Simulation summary

With rev-vdW-DF2, we obtain for gaseous Hf2(C8H14NO2)2(OiPr)6 (C8H14NO2 has SMILES COCCN=C(C)C=C(C)[O-]) (from the crystal with space group P-1, 1 formula unit per primitive cell, hypothetical packing copied from the Zr analogue) a total dipole moment μ_tot of 0.00 D, a harmonic frequency of the softest vibrational mode of 20 cm-1, a mean distance between bonded hafnium and oxygen atoms of 2.067 Å, a mean distance between bonded hafnium and nitrogen atoms of 2.332 Å and an average bridged Hf–Hf distance of 3.528 Å.
Calculations on gaseous LaCl2(NEt2) (name: dichloro(diethylamido)lanthanum) with ωB97M-V without VV10//ωB97X-D3(BJ) yield a μ_tot of 4.21 D.
With ωB97X-D3(BJ), we obtain for gaseous MoO(NH2NH)Cl2 a μ_tot of 6.38 D.
With rev-vdW-DF2, we obtain for gaseous Ir2(cod)2Cl2 (from the crystal with space group Pbca, 8 formula units per primitive cell) a total dipole moment μ_tot of 2.93 D, a mean distance between bonded iridium and chlorine atoms of 2.402 Å, a mean distance between bonded iridium and carbon atoms of 2.110 Å and an average bridged Ir–Ir distance of 2.905 Å.
Calculations on gaseous RhBr(CO)2 with ωB97X-D3(BJ) yield a μ_tot of 3.34 D.
With ωB97M-V without VV10//ωB97X-D3(BJ), we obtain for gaseous Mg(NEtMe)2 (name: bis(ethylmethylamido)magnesium) a μ_tot of 0.01 D.
With ωB97M-V without VV10//ωB97X-D3(BJ), we obtain for gaseous Cr(CO)5(PH3) (name: pentacarbonyl(phosphine)chromium) a μ_tot of 3.31 D.
Calculations on gaseous Ti(CH3)Cp2Cl with ωB97X-D3(BJ) yield a μ_tot of 3.89 D.
With rev-vdW-DF2, we obtain for gaseous LaC15H21O, the monomer of La2(C5H4Me)4(OiPr)2 (from the crystal with space group P21/c, 2 formula units per primitive cell, hypothetical packing copied from the Y analogue) a total dipole moment μ_tot of 1.12 D.
Calculations on gaseous W(NH2)3Cl3 with ωB97X-D3(BJ) yield a μ_tot of 7.90 D.
With rev-vdW-DF2, we obtain for gaseous Hf2(C7H17N2O)2(OiPr)6 (C7H17N2O has SMILES CN(C)CC([O-])CN(C)C) (from the crystal with space group C2/c, 4 formula units per primitive cell, hypothetical packing copied from the Zr analogue, an ordered model of a disordered crystal) a total dipole moment μ_tot of 3.93 D, a mean distance between bonded hafnium and oxygen atoms of 2.091 Å, a mean distance between bonded hafnium and nitrogen atoms of 2.492 Å and an average bridged Hf–Hf distance of 3.255 Å.
With ωB97X-D3(BJ), we obtain for gaseous SiI2(CH3)2 a μ_tot of 2.39 D.